At the DFT-r2SCAN level, Rb2GeBr4 (space group No. 62) shows a G of 5 GPa and a modulus of elasticity in tension of 13 GPa. According to DFT-HSE06, Al3ZnGeN5 (space group No. 1) has a calculated band gap of 4.23 eV. According to DFT-r2SCAN, a neutral silver vacancy defect (v_Ag) in AgSr2P (space group No. 166) (silver-rich environment) has an energy of formation of -0.22 eV. At the r2SCAN+U level, ThMn7Ag8F48 (space group No. 1) shows a net magnetization of 0.20 Bohr magnetons per atom. According to DFT-r2SCAN, Cu3NaO4 (space group No. 47) has a volume of 10.7 Å^3/atom. According to DFT-r2SCAN, NaBO2 (space group R-3c) has a formation energy of -2.44 eV atom⁻¹. Experiment gives it a formation enthalpy of -975.7 kJ/mol (298 K). According to DFT-r2SCAN, Al4IrScGeSi (space group No. 160) has a formation energy of -0.59 eV atom⁻¹. According to r2SCAN+rVV10, RbKNa2Bi2Si2O13C2 (space group No. 1) has a formation energy of -2.08 eV atom⁻¹. According to DFT-r2SCAN, Sb4Si3O12 (space group No. 220) has a calculated density of 4.61 g cm⁻³, an energy above the convex hull of competing phases of 7 meV atom⁻¹ and a cohesion energy of 5.23 eV atom⁻¹. According to HSEsol, Pr2ZnO4 (space group P42/ncm) has a calculated density of 7.29 g cm⁻³ and an energy above the convex hull of competing phases of 64 meV atom⁻¹. At the DFT-HSE06 level, ZnGeO3 (space group No. 15) (carriers: electrons) shows a min[E_CB2(k) − E_CB1(k)] for k near the CBM (HSE06, up to 5 eV) of 2.28 eV. According to DFT-r2SCAN, NaLiAl2O4 (space group P2/m) has a bulk modulus of 152 GPa.